DFT results

ZrHfO₄ (space group P2₁), Re at the Zr position (ReZr), ordered alloy, elemental reference states for all atomic chemical potentials / hybrid DFT (HSE06) (remark: an unsure finite-size correction; a hybrid suits this metal reservoir poorly; not checked against measurements) / formation energy with Fermi level at valence band top (charge -5): 31.77 eV
monoclinic HfO₂, interstitial C atom (Cᵢ), best-case growth conditions for incorporation, μ_C = 0 eV with the elemental standard state as zero / r2SCAN with HSE06 band edges (remark: a lower state may be missing; not checked against measurements) / formation energy with Fermi level at valence band top (charge -1): 9.60 eV / formation energy with Fermi level at valence band top (charge -2): 13.03 eV
Al₃InAs₄ (space group P-43m), interstitial Co atom (Coᵢ), ordered phase of the alloy, optimal growth conditions for incorporation, Co chemical potential -0.17 eV relative to its elemental reference / r2SCAN with HSE06 band edges (remark: a lower state may be missing; the defect may not keep this charge in a larger cell; an unsure finite-size correction; not checked against measurements) / formation energy with Fermi level at valence band top (charge +3): 1.39 eV
rhombohedral MoS₂, Sc at the Mo position (ScMo), growth conditions chosen to minimise the dopant's formation energy, chemical potentials of -5.54 eV (Sc) and -2.97 eV (Mo) referenced to the elements / r2SCAN+rVV10 with HSE06 band edges + a hydrogenic model with r2SCAN's band mass (remark: not checked against measurements) / formation energy with Fermi level at valence band top (charge 0): 2.86 eV
As2Se3 (space group C2/m), Bi on As's site, on the 4i site with 3 Se neighbours at a mean 2.47 Å, in the growth that favours it most, with chemical potentials relative to the elements of -0.79 eV for Bi and 0 eV for As / r2SCAN+rVV10 with HSE06 band edges (remark: not checked against measurements) / formation energy with Fermi level at valence band top (charge 0): 0.12 eV / formation energy with Fermi level at valence band top (charge -2): 2.26 eV / formation energy with Fermi level in mid gap: 0.12 eV
cubic CeO₂, Cd at the Ce position (CdCe), growth conditions chosen to minimise the dopant's formation energy, chemical potentials of -1.42 eV (Cd) and -8.97 eV (Ce) referenced to the elements / r2SCAN with HSE06 band edges (remark: not checked against measurements) / formation energy with Fermi level at valence band top (charge +3): 1.53 eV / formation energy with Fermi level at valence band top (charge +1): 2.43 eV / formation energy with Fermi level at valence band top (charge 0): 3.55 eV / formation energy with Fermi level at valence band top (charge -1): 4.92 eV / formation energy with Fermi level at valence band top (charge -2): 5.79 eV / formation energy with Fermi level in mid gap: 2.16 eV
Al₃GaP₄ (space group P-43m), In at the Ga position (InGa), ordered alloy, under the most favorable growth conditions for the defect, Δμ_In = 0 eV and Δμ_Ga = -0.29 eV relative to the elemental phases / r2SCAN with HSE06 band edges (remark: not checked against measurements) / formation energy with Fermi level at valence band top (charge 0): 0.09 eV / formation energy with Fermi level in mid gap: 0.09 eV
cubic BAs (space group F-43m), Au on B's site, in the growth that favours it most, with chemical potentials relative to the elements of -0.12 eV for Au and -0.24 eV for B / r2SCAN with HSE06 band edges (remark: not converged with the cell's size; not checked against measurements) / formation energy with Fermi level at valence band top (charge +2): 3.24 eV / formation energy with Fermi level at valence band top (charge +1): 3.22 eV / formation energy with Fermi level at valence band top (charge 0): 3.70 eV / formation energy with Fermi level at valence band top (charge -1): 4.72 eV / formation energy with Fermi level at valence band top (charge -2): 6.38 eV / formation energy with Fermi level in mid gap: 3.70 eV
AlInP₂ (space group P-4m2), Mo at the Al position (MoAl), growth conditions chosen to minimise the dopant's formation energy, chemical potentials of -1.16 eV (Mo) and -1.24 eV (Al) referenced to the elements / r2SCAN with HSE06 band edges (remark: not checked against measurements) / formation energy with Fermi level at valence band top (charge +3): 2.08 eV / formation energy with Fermi level at valence band top (charge +2): 1.56 eV / formation energy with Fermi level at valence band top (charge +1): 1.55 eV / formation energy with Fermi level at valence band top (charge 0): 2.80 eV / formation energy with Fermi level at valence band top (charge -1): 4.52 eV / formation energy with Fermi level at valence band top (charge -2): 7.20 eV
wurtzite BeO (space group P6₃mc), interstitial Pd atom (Pdᵢ), best-case growth conditions for incorporation, μ_Pd = 0 eV with the elemental standard state as zero / r2SCAN with HSE06 band edges (remark: a lower state may be missing; an unsure finite-size correction; not checked against measurements) / formation energy with Fermi level at valence band top (charge +4): 1.12 eV / formation energy with Fermi level at valence band top (charge +3): 2.28 eV / formation energy with Fermi level at valence band top (charge +2): 3.93 eV / formation energy with Fermi level at valence band top (charge -3): 35.31 eV / formation energy with Fermi level at valence band top (charge -4): 44.28 eV
BiSbTe3 (space group P2/m), Sn on Bi's site, an ordered alloy, in the growth that favours it most, with chemical potentials relative to the elements of -0.58 eV for Sn and -0.67 eV for Bi / r2SCAN+rVV10 with HSE06 band edges (remark: an unsure finite-size correction; not checked against measurements) / formation energy with Fermi level at valence band top (charge -1): 0.22 eV / formation energy with Fermi level in mid gap: -0.08 eV
Si₂CN₄ (space group Aea2), Sb at the C position (SbC), chemical potentials referenced to the elemental phases / hybrid DFT (HSE06) (remark: not checked against measurements) / formation energy with Fermi level at valence band top (charge -3): 16.08 eV
AlGa₇As₈ (space group F-43m), Pb at the Ga position (PbGa), chemically ordered alloy, host site 4a with 4-fold As coordination, d_avg = 2.46 Å, in the growth limit that most favors the defect, μ_Pb = -0.18 eV and μ_Ga = -0.9 eV vs. the elements / r2SCAN with HSE06 band edges (remark: not checked against measurements) / formation energy with Fermi level at valence band top (charge +1): 0.20 eV / formation energy with Fermi level at valence band top (charge 0): 1.47 eV / formation energy with Fermi level at valence band top (charge -1): 3.09 eV / formation energy with Fermi level in mid gap: 0.94 eV
orthorhombic Sb2Se3 (space group Pnma), interstitial W, in the growth that favours it most, with chemical potentials relative to the elements of -0.88 eV for W / r2SCAN+rVV10 with HSE06 band edges (remark: a lower state may be missing; not checked against measurements) / formation energy with Fermi level at valence band top (charge -2): 5.39 eV / formation energy with Fermi level at valence band top (charge -3): 6.52 eV / formation energy with Fermi level at valence band top (charge -4): 7.71 eV / formation energy with Fermi level in mid gap: 2.72 eV
wurtzite GaN (space group P63mc), B on Ga's site, with the pure elements as reservoirs / hybrid DFT (HSE06) (remark: not checked against measurements) / formation energy with Fermi level at valence band top (charge +1): 0.42 eV
wurtzite CdS, interstitial Ar atom (Arᵢ), best-case growth conditions for incorporation, μ_Ar = 0 eV with the elemental standard state as zero / r2SCAN+rVV10 with HSE06 band edges (remark: a lower state may be missing; not checked against measurements) / formation energy with Fermi level at valence band top (charge 0): 2.09 eV / formation energy with Fermi level in mid gap: 2.09 eV